Calculated properties

a-Si3N4 with 4.3 NH2/nm² and 4.3 NH/nm², reaction N-H* + RuCpEt(CO)2 → N-RuEt(CO)2* + CpH (RuCpEt(CO)2 = dicarbonyl(cyclopentadienyl)(ethyl)ruthenium) at a full inhibitor layer of acetic acid (bound by AcOH + NH2* → C2H3O2* + NH3; 4.3 per nm²), less one molecule per cell,, cell footprint 1.16 nm², gas pressure set to 10 Pa by transition-state theory on r²SCAN+rVV10 (remark: not checked against measurements; its edge-sharing tetrahedra may be unusually reactive; one patch of a glass that a learned potential made; the slab has a lower form; with estimated vibrations) => log10 of the prefactor of the reaction from the adsorbed state in s⁻¹ at 250 °C 12.3, log10(k/s⁻¹) from the adsorbed state at 250 °C -9.9
clean (110) surface of tungsten, reaction HfI4 → HfI3* + I* at a full inhibitor layer of bis(dimethylamino)dimethylsilane (bound by SiMe2(NMe2)2 → SiC4H12N* + C2H6N*; 1.3 per nm²), less one molecule per cell,, cell footprint 1.48 nm², gas pressure set to 10 Pa by transition-state theory on r²SCAN+rVV10 (remark: not checked against measurements; with estimated vibrations) => log10 of the prefactor of the reaction from the adsorbed state in s⁻¹ at 250 °C 13.1, log10(k/s⁻¹) from the adsorbed state at 250 °C 13.0
amorphous SiO2 with 4.1×10¹⁴ OH/cm², reaction O-H* + MoCl5 → O-MoCl4* + HCl at a full inhibitor layer of methanesulfonic acid (bound by MeSO3H + OH* → CH3SO3* + H2O; 3.4 per nm²), cell footprint 1.45 nm², gas pressure set to 10 Pa by transition-state theory on r²SCAN+rVV10 (remark: not checked against measurements; a higher saddle may lie on the way; one patch of a glass that a learned potential made; the slab has a lower form; with estimated vibrations) => log10 of the prefactor of the reaction from the adsorbed state in s⁻¹ at 400 °C 13.2, log10(k/s⁻¹) from the adsorbed state at 400 °C -7.1
clean (0001) surface of ruthenium, reaction Hf(NMe2)4 → Hf(NMe2)3* + NMe2* (Hf(NMe2)4 = tetrakis(dimethylamido)hafnium) at a full inhibitor layer of 2,2,6,6-tetramethyl-3,5-heptanedione (enol) (bound by Hthd → C11H19O2* + ½ H2; 1.9 per nm²), cell footprint 1.57 nm², gas pressure set to 10 Pa by transition-state theory on r²SCAN+rVV10 (remark: not checked against measurements; from a constrained structure, not a true saddle; with estimated vibrations) => log10 of the prefactor of the reaction from the adsorbed state in s⁻¹ at 250 °C 8.6, log10(k/s⁻¹) from the adsorbed state at 250 °C -36.8
bare Mo(110), reaction [C4H7O]* + Mo(NtBu)2(NMe2)2 → NMe2* + [C4H7O]Mo(NtBu)2(NMe2)* (Mo(NtBu)2(NMe2)2 = bis(tert-butylimido)bis(dimethylamido)molybdenum) at a full inhibitor layer of butanal (bound by butanal → C4H7O* + ½ H2; 5.9 per nm²), 1.54 nm² cell, gas at 10 Pa by transition-state theory on r²SCAN+rVV10 (remark: not checked against measurements; a structure isn't fully relaxed; from a constrained structure, not a true saddle; with estimated vibrations) => log10 of the prefactor of the reaction from the adsorbed state in s⁻¹ at 250 °C 9.5, log10(k/s⁻¹) from the adsorbed state at 250 °C -48.9
clean TiN(100) surface, reaction Hf(NMe2)4 → C8H23HfN4* + H* (by C-H scission, on the surface's metal atoms; Hf(NMe2)4 = tetrakis(dimethylamido)hafnium) at a full inhibitor layer of butylphosphonic acid (bound by BuPO3H2 → PC4H10O3* + ½ H2; 5.6 per nm²), cell footprint 1.78 nm², gas pressure set to 10 Pa by transition-state theory on r²SCAN+rVV10 (remark: not checked against measurements; a surface atom is drawn up, over an unknown barrier; from a constrained structure, not a true saddle; its electronic state is in doubt; with estimated vibrations) => log10 of the prefactor of the reaction from the adsorbed state in s⁻¹ at 250 °C 7.8, log10(k/s⁻¹) from the adsorbed state at 250 °C -81.0
clean (111) surface of copper, reaction [C4H9S]* + Hf(NMe2)4 → NMe2* + [C4H9S]Hf(NMe2)3 (Hf(NMe2)4 = tetrakis(dimethylamido)hafnium) at a full inhibitor layer of butanethiol (bound by BuSH → C4H9S* + ½ H2; 6.1 per nm²), less one molecule per cell,, cell footprint 1.48 nm², gas pressure set to 10 Pa by transition-state theory on r²SCAN+rVV10 (remark: not checked against measurements; a surface atom is drawn up, over an unknown barrier; an inhibitor lifts off the surface, over an unknown barrier; from a constrained structure, not a true saddle; with estimated vibrations) => log10 of the prefactor of the reaction from the adsorbed state in s⁻¹ at 250 °C 9.9, log10(k/s⁻¹) from the adsorbed state at 250 °C -24.3
amorphous Al2O3 with 7.2 OH per nm², reaction MoCl5 → MoCl4* + Cl* at a full inhibitor layer of hexafluoroacetylacetone (enol) (bound by Hhfac + OH* → C5HO2F6* + H2O; 2.7 per nm²), less one molecule per cell,, 1.11 nm² cell, gas at 10 Pa by transition-state theory on r²SCAN+rVV10 (remark: not checked against measurements; one patch of a glass that a learned potential made; the slab has a lower form; with estimated vibrations) => log10 of the prefactor of the reaction from the adsorbed state in s⁻¹ at 400 °C 11.9, log10(k/s⁻¹) from the adsorbed state at 400 °C 6.7